Calculated properties

Task: estimate the r²SCAN result for NaMoO2 [R-3m].
Answer: ΔHf -1.81 eV/atom